formula, case, method, remark, mean nearest-neighbor distance of P [Å], displacement of P from the lattice site [Å], magnetic moment per dopant [μB], mean nearest-neighbor distance of the replaced atom in the undoped host [Å]
HfS2 (P-3m1) with P on 1.04% of the S sites (3.1×10²⁰ cm⁻³), "bulk layered crystal, periodic neutral dopants, undoped r2SCAN+rVV10 lattice, site symmetry 3m", r2SCAN+rVV10, not checked against measurements, 2.572, 0.05, 1, 2.539